Calculated properties

1. HfMoCN [P3m1, trigonal], neutral missing N atom, cell size N_atoms = 36: PBEsol density of states within about 0.4 eV of the Fermi level 0.418 states/eV per atom
2. C15 HfZn2: PW91 (remark: doubtful) density of states within about 0.4 eV of the Fermi level 0.889 states/eV per atom
3. BaMg4Si3 [P4/mmm]: PBEsol density of states within about 0.4 eV of the Fermi level 0.192 states/eV per atom
4. RhPt [R-3m, rhombohedral]: PBEsol density of states within about 0.4 eV of the Fermi level 1.550 states/eV per atom
5. HfTaS3Se [P3m1, trigonal]: r2SCAN density of states within about 0.4 eV of the Fermi level 0.303 states/eV per atom
6. ordered NbW0.5Mo0.5Se4 [Pmm2, orthorhombic]: GFN1-xTB (tight binding) density of states within about 0.4 eV of the Fermi level 0.602 states/eV per atom
7. V2CoNi3Sn2 [Pn-3m, cubic]: PBE density of states within about 0.4 eV of the Fermi level 1.241 states/eV per atom, spin polarisation near the Fermi level 22.57 %, largest spin moment on one atom 0.882 μB
8. MoFePt2Sn2 [R3m, rhombohedral], Pb-on-Pt substitution (next to 3 Fe, 1 Mo and 4 Sn), 1-in-8 replacement: PBE density of states within about 0.4 eV of the Fermi level 0.915 states/eV per atom, spin polarisation near the Fermi level -11.24 %, net spin moment of the cell 20.34 μB, largest spin moment on one atom 3.171 μB
9. HfZrTiN3 [P3m1, trigonal], Sn-on-Hf substitution, 1-in-4 replacement: PBEsol density of states within about 0.4 eV of the Fermi level 0.356 states/eV per atom
10. hexagonal palladium monotelluride, In-on-Pd substitution, 1-in-16 replacement: r2SCAN+rVV10 density of states within about 0.4 eV of the Fermi level 0.511 states/eV per atom
11. ZrWS2 [Pmm2, orthorhombic]: PBE density of states within about 0.4 eV of the Fermi level 0.541 states/eV per atom
12. ScZn12 [C2/m, monoclinic], neutral missing Zn atom (14-fold site), cell size N_atoms = 26: rev-vdW-DF2 density of states within about 0.4 eV of the Fermi level 0.299 states/eV per atom
13. Ti3Mo3Al2C4 [P3m1, trigonal]: LDA density of states within about 0.4 eV of the Fermi level 0.435 states/eV per atom
14. C15 Laves phase BaPd2, neutral interstitial O atom, cell size N_atoms = 24: PBEsol density of states within about 0.4 eV of the Fermi level 0.357 states/eV per atom
15. rock-salt scandium monocarbide [Fm-3m, cubic], neutral interstitial H atom, cell size N_atoms = 54: r2SCAN density of states within about 0.4 eV of the Fermi level 0.661 states/eV per atom
16. Pd4GeSi [P-6], Ga substituting for Ge (site 3 of 3), 1 in 6: r2SCAN density of states within about 0.4 eV of the Fermi level 0.247 states/eV per atom
17. InGa2SbAs2 [P3m1], neutral Ga-on-As antisite (next to 3 Ga and 1 In), 24-atom cell: LDA density of states within about 0.4 eV of the Fermi level 0.236 states/eV per atom
18. TaWS2Se2 [P3m1, trigonal], neutral interstitial F atom, cell size N_atoms = 24: r2SCAN (remark: doubtful) density of states within about 0.4 eV of the Fermi level 0.318 states/eV per atom
19. TaWC2 [Pmm2]: PBEsol density of states within about 0.4 eV of the Fermi level 0.539 states/eV per atom
20. IrCu [P4/mmm, tetragonal], neutral missing Ir atom, cell size N_atoms = 32: PBEsol density of states within about 0.4 eV of the Fermi level 1.287 states/eV per atom
21. molybdenum monoarsenide (MoAs) [P63/mmc, hexagonal], W-on-Mo substitution (site 2 of 2), 1-in-16 replacement: r2SCAN+SOC density of states within about 0.4 eV of the Fermi level 0.452 states/eV per atom
22. vanadium(III) oxide chloride (VOCl), S-on-Cl substitution in a sheet, doped with 25% sulfur: PBEsol density of states within about 0.4 eV of the Fermi level 0.666 states/eV per atom, spin polarisation near the Fermi level 90.16 %, net spin moment of the cell 7 μB, largest spin moment on one atom 1.760 μB
23. NbW3Se8 [Pmm2, orthorhombic], neutral missing Se atom (site 4 of 4), cell size N_atoms = 24: rev-vdW-DF2 density of states within about 0.4 eV of the Fermi level 0.209 states/eV per atom
24. TiV2W3N6 [Imm2, orthorhombic]: LAK density of states within about 0.4 eV of the Fermi level 0.357 states/eV per atom